Calculated properties

We ran HSE06 + spin-orbit coupling on hole transport in trigonal YOF and found that its Seebeck coefficient at 600 K (doping 1e+18 per cm³) is 782 μV/K, its Seebeck coefficient at 600 K (doping 1e+19 per cm³) is 584 μV/K, its Seebeck coefficient at 600 K (doping 1e+20 per cm³) is 386 μV/K and its Seebeck coefficient at 600 K (doping 1e+21 per cm³) is 189 μV/K.

When hole transport in CdGeP2 chalcopyrite is calculated with HSE06 + spin-orbit coupling, the Seebeck coefficient at 600 K (doping 1e+18 per cm³) is 556 μV/K, the Seebeck coefficient at 600 K (doping 1e+19 per cm³) is 365 μV/K, the Seebeck coefficient at 600 K (doping 1e+20 per cm³) is 205 μV/K and the Seebeck coefficient at 600 K (doping 1e+21 per cm³) is 91 μV/K.

We ran r2SCAN + spin-orbit coupling on conduction-band electrons in BaP3 (No. 12) (remark: The undoped crystal's own electrons and holes change the coefficient by 10 μV/K or more up to 10¹⁹ per cm³ at 900 K, and the second set's often at heavier doping and lower temperature too. Those values hang on the gap, and on giving electrons and holes the same relaxation time. r2SCAN usually makes a gap too narrow. HSE06 gives these bands a gap of 1.16 eV) and found that its Seebeck coefficient at 600 K (doping 1e+18 per cm³) is -531 μV/K, its Seebeck coefficient at 600 K (doping 1e+19 per cm³) is -337 μV/K, its Seebeck coefficient at 600 K (doping 1e+20 per cm³) is -150 μV/K and its Seebeck coefficient at 600 K (doping 1e+21 per cm³) is -40 μV/K.

When hole transport in MgS (No. 160) is calculated with HSE06 + spin-orbit coupling, the Seebeck coefficient at 600 K (doping 1e+18 per cm³) is 705 μV/K, the Seebeck coefficient at 600 K (doping 1e+19 per cm³) is 507 μV/K, the Seebeck coefficient at 600 K (doping 1e+20 per cm³) is 318 μV/K and the Seebeck coefficient at 600 K (doping 1e+21 per cm³) is 172 μV/K.

We ran HSE06 + spin-orbit coupling on holes in MgHfNi2Bi2 (I-42d) and found that its Seebeck coefficient at 600 K (doping 1e+18 per cm³) is 74 μV/K, its Seebeck coefficient at 600 K (doping 1e+19 per cm³) is 192 μV/K and its Seebeck coefficient at 600 K (doping 1e+20 per cm³) is 118 μV/K.

We ran HSE06 + spin-orbit coupling on holes in AsSe2 (C2) and found that its Seebeck coefficient at 600 K (doping 1e+18 per cm³) is 611 μV/K, its Seebeck coefficient at 600 K (doping 1e+19 per cm³) is 413 μV/K, its Seebeck coefficient at 600 K (doping 1e+20 per cm³) is 221 μV/K and its Seebeck coefficient at 600 K (doping 1e+21 per cm³) is 76 μV/K.

When electrons in HfTi2Pd4As4 (Pm) is calculated with HSE06 + spin-orbit coupling, the Seebeck coefficient at 600 K (doping 1e+18 per cm³) is 3 μV/K, the Seebeck coefficient at 600 K (doping 1e+19 per cm³) is 3 μV/K, the Seebeck coefficient at 600 K (doping 1e+20 per cm³) is -2 μV/K and the Seebeck coefficient at 600 K (doping 1e+21 per cm³) is -35 μV/K.

We ran r2SCAN + spin-orbit coupling on conduction-band electrons in AgBiSCl2 (No. 63) (remark: The undoped crystal's own electrons and holes change the coefficient by 10 μV/K or more up to 10¹⁸ per cm³ at 900 K, and the second set's often at heavier doping and lower temperature too. Those values hang on the gap, and on giving electrons and holes the same relaxation time. r2SCAN usually makes a gap too narrow. HSE06 gives these bands a gap of 1.55 eV) and found that its Seebeck coefficient at 600 K (doping 1e+18 per cm³) is -589 μV/K, its Seebeck coefficient at 600 K (doping 1e+19 per cm³) is -392 μV/K, its Seebeck coefficient at 600 K (doping 1e+20 per cm³) is -200 μV/K and its Seebeck coefficient at 600 K (doping 1e+21 per cm³) is -53 μV/K.

We ran r2SCAN + spin-orbit coupling on holes in KNaSO4 (P3m1) (remark: The holes are so heavy that they may hop rather than move in bands, which the calculation assumes) and found that its Seebeck coefficient at 600 K (doping 1e+18 per cm³) is 862 μV/K, its Seebeck coefficient at 600 K (doping 1e+19 per cm³) is 664 μV/K, its Seebeck coefficient at 600 K (doping 1e+20 per cm³) is 465 μV/K and its Seebeck coefficient at 600 K (doping 1e+21 per cm³) is 266 μV/K.

When holes in H5As3O10 (P-1) is calculated with r2SCAN + spin-orbit coupling (remark: The holes are so heavy that they may hop rather than move in bands, which the calculation assumes), the Seebeck coefficient at 600 K (doping 1e+18 per cm³) is 829 μV/K, the Seebeck coefficient at 600 K (doping 1e+19 per cm³) is 630 μV/K, the Seebeck coefficient at 600 K (doping 1e+20 per cm³) is 432 μV/K and the Seebeck coefficient at 600 K (doping 1e+21 per cm³) is 236 μV/K.

We ran r2SCAN + spin-orbit coupling on hole transport in TeO2 (No. 2) and found that its Seebeck coefficient at 600 K (doping 1e+18 per cm³) is 766 μV/K, its Seebeck coefficient at 600 K (doping 1e+19 per cm³) is 568 μV/K, its Seebeck coefficient at 600 K (doping 1e+20 per cm³) is 370 μV/K and its Seebeck coefficient at 600 K (doping 1e+21 per cm³) is 169 μV/K.

When hole transport in HoBi2O4Br (No. 123) is calculated with r2SCAN + spin-orbit coupling, the Seebeck coefficient at 600 K (doping 1e+18 per cm³) is 689 μV/K, the Seebeck coefficient at 600 K (doping 1e+19 per cm³) is 491 μV/K, the Seebeck coefficient at 600 K (doping 1e+20 per cm³) is 298 μV/K and the Seebeck coefficient at 600 K (doping 1e+21 per cm³) is 134 μV/K.

We ran HSE06 + spin-orbit coupling on conduction-band electrons in In2GeTe4 (No. 121) and found that its Seebeck coefficient at 600 K (doping 1e+18 per cm³) is -146 μV/K, its Seebeck coefficient at 600 K (doping 1e+19 per cm³) is -266 μV/K, its Seebeck coefficient at 600 K (doping 1e+20 per cm³) is -138 μV/K and its Seebeck coefficient at 600 K (doping 1e+21 per cm³) is -44 μV/K.

When conduction-band electrons in NiSi3P4 (No. 121) is calculated with HSE06 + spin-orbit coupling, the Seebeck coefficient at 600 K (doping 1e+18 per cm³) is -644 μV/K, the Seebeck coefficient at 600 K (doping 1e+19 per cm³) is -447 μV/K, the Seebeck coefficient at 600 K (doping 1e+20 per cm³) is -253 μV/K and the Seebeck coefficient at 600 K (doping 1e+21 per cm³) is -92 μV/K.

When conduction-band electrons in K4CdAs2 (No. 166) is calculated with HSE06 + spin-orbit coupling, the Seebeck coefficient at 600 K (doping 1e+18 per cm³) is -409 μV/K, the Seebeck coefficient at 600 K (doping 1e+19 per cm³) is -219 μV/K and the Seebeck coefficient at 600 K (doping 1e+20 per cm³) is -74 μV/K.

When conduction-band electrons in LiSrBS3 (No. 62) is calculated with HSE06 + spin-orbit coupling, the Seebeck coefficient at 600 K (doping 1e+18 per cm³) is -616 μV/K, the Seebeck coefficient at 600 K (doping 1e+19 per cm³) is -419 μV/K, the Seebeck coefficient at 600 K (doping 1e+20 per cm³) is -231 μV/K and the Seebeck coefficient at 600 K (doping 1e+21 per cm³) is -94 μV/K.

We ran HSE06 + spin-orbit coupling on conduction-band electrons in Mg2ZrO4 (No. 12) and found that its Seebeck coefficient at 600 K (doping 1e+18 per cm³) is -587 μV/K, its Seebeck coefficient at 600 K (doping 1e+19 per cm³) is -391 μV/K, its Seebeck coefficient at 600 K (doping 1e+20 per cm³) is -208 μV/K and its Seebeck coefficient at 600 K (doping 1e+21 per cm³) is -91 μV/K.

When hole transport in Sr3B6O11F2 (No. 4) is calculated with r2SCAN + spin-orbit coupling (remark: The holes are so heavy that they may hop rather than move in bands, which the calculation assumes), the Seebeck coefficient at 600 K (doping 1e+18 per cm³) is 770 μV/K, the Seebeck coefficient at 600 K (doping 1e+19 per cm³) is 571 μV/K, the Seebeck coefficient at 600 K (doping 1e+20 per cm³) is 372 μV/K and the Seebeck coefficient at 600 K (doping 1e+21 per cm³) is 165 μV/K.

When holes in Y5ScN6 (C2/m) is calculated with HSE06 + spin-orbit coupling, the Seebeck coefficient at 600 K (doping 1e+18 per cm³) is 606 μV/K, the Seebeck coefficient at 600 K (doping 1e+19 per cm³) is 409 μV/K, the Seebeck coefficient at 600 K (doping 1e+20 per cm³) is 223 μV/K and the Seebeck coefficient at 600 K (doping 1e+21 per cm³) is 83 μV/K.

When conduction-band electrons in Ca2OTe (No. 129) is calculated with r2SCAN + spin-orbit coupling, the Seebeck coefficient at 600 K (doping 1e+18 per cm³) is -482 μV/K, the Seebeck coefficient at 600 K (doping 1e+19 per cm³) is -287 μV/K and the Seebeck coefficient at 600 K (doping 1e+20 per cm³) is -116 μV/K.

We ran HSE06 + spin-orbit coupling on conduction-band electrons in Ag8Te3Se (No. 1) and found that its Seebeck coefficient at 600 K (doping 1e+18 per cm³) is -374 μV/K, its Seebeck coefficient at 600 K (doping 1e+19 per cm³) is -194 μV/K and its Seebeck coefficient at 600 K (doping 1e+20 per cm³) is -62 μV/K.

When hole transport in InAlTeO6 (No. 163) is calculated with r2SCAN + spin-orbit coupling (remark: The holes are so heavy that they may hop rather than move in bands, which the calculation assumes), the Seebeck coefficient at 600 K (doping 1e+18 per cm³) is 905 μV/K, the Seebeck coefficient at 600 K (doping 1e+19 per cm³) is 707 μV/K, the Seebeck coefficient at 600 K (doping 1e+20 per cm³) is 508 μV/K and the Seebeck coefficient at 600 K (doping 1e+21 per cm³) is 310 μV/K.

We ran HSE06 + spin-orbit coupling on conduction-band electrons in scheelite-type CaSeO4 and found that its Seebeck coefficient at 600 K (doping 1e+18 per cm³) is -501 μV/K, its Seebeck coefficient at 600 K (doping 1e+19 per cm³) is -305 μV/K and its Seebeck coefficient at 600 K (doping 1e+20 per cm³) is -130 μV/K.

We ran HSE06 + spin-orbit coupling on hole transport in L12 Pt3Pb and found that its Seebeck coefficient at 600 K (doping 1e+18 per cm³) is 26 μV/K, its Seebeck coefficient at 600 K (doping 1e+19 per cm³) is 27 μV/K, its Seebeck coefficient at 600 K (doping 1e+20 per cm³) is 34 μV/K and its Seebeck coefficient at 600 K (doping 1e+21 per cm³) is 73 μV/K.